Simulation summary

When Zr_Tm in ZnTmCsTe3 (Cmcm) is calculated with r²SCAN+rVV10 with HSE06 band edges, the zero phonon line (hole capture at charge 0) is 1.14 eV, the relaxation energy (hole capture at charge 0) is 0.25 eV, the mean phonon energy (hole capture at charge 0) is 17 meV, the lower bound on the Huang Rhys factor (hole capture at charge 0) is 15.2, the classical barrier to nonradiative capture (hole capture at charge 0) is 0.77 eV and the emission peak if radiative (hole capture at charge 0) is 0.88 eV.
When cubic AlLaO3 (110) (outermost layer half a layer of O, subsurface LaAlO, from the bulk band edges) is calculated with hybrid DFT (HSE06), the electron affinity is 2.52 eV.
We ran DFT (r2SCAN) on CrCaTeO6 (0001) (P-31c) (outermost layer half a layer of Ca, subsurface 3 O, from the bulk band edges) and found that its ionization energy is 4.60 eV.
We ran r²SCAN+rVV10 with HSE06 band edges on H_i in CdMgGe2As4 (I-4) (in the growth environment that most promotes this defect) and found that its formation energy with Fermi level at valence band top (charge +1) is 0.92 eV and its formation energy with Fermi level at valence band top (charge -1) is 2.69 eV.
When Zr2Te4O11Br2 (P-1) is calculated with hybrid DFT (HSE06), the computed layer band gap is 4.34 eV.
We ran r²SCAN+U on NiMg4O5 (101) (C2/m) (outermost layer NiMg4O5, subsurface NiMg4O5) and found that its outer atoms move out from slab middle (Mg) is -0.02 Å, its outer atoms move out from slab middle (O) is 0.02 Å and its outer atoms move out from slab middle (Ni) is -0.04 Å.
We ran DFT (r2SCAN) on ZnRh4Sc3 (11-20) (R-3m) (outermost layer ZnRh4Sc3, subsurface ZnRh4Sc3) and found that its tensile surface stress averaged over directions is 2.3 N/m.
We ran r²SCAN with HSE06 band edges on Ca vacancy in CaMg3(CO3)4 (R32) (remark: further charges may be stable) and found that its zero phonon line (electron capture at charge -1) is 4.54 eV, its relaxation energy (electron capture at charge -1) is 1.27 eV, its mean phonon energy (electron capture at charge -1) is 104 meV, its lower bound on the Huang Rhys factor (electron capture at charge -1) is 12.3, its classical barrier to nonradiative capture (electron capture at charge -1) is 2.10 eV and its emission peak if radiative (electron capture at charge -1) is 3.27 eV.